First-principles data

crystal  symmetry  method  DD-r²SCANH Eg(min. direct) − Eg(fundamental) [eV]
SrSc2S4  Pnma  DD-r2SCANH with spin-orbit coupling  0.00
MgK₂Te₂  Ibam  DD-r2SCANH with spin-orbit coupling  0.00
LiRbSe₂O₇  P1̄  DD-r2SCANH with spin-orbit coupling  0.00
PdSO3  P21/m  DD-r2SCANH with spin-orbit coupling  0.32
La2Si3O9  P63/m  DD-r2SCANH with spin-orbit coupling  0.25
GaYN₂  Pna2₁  DD-r2SCANH with spin-orbit coupling  0.00
ordered Mg₀.₈Cd₀.₂Te  I4̄  DD-r2SCANH with spin-orbit coupling  0.00
YInB₂O₆  R3̄  DD-r2SCANH with spin-orbit coupling  0.46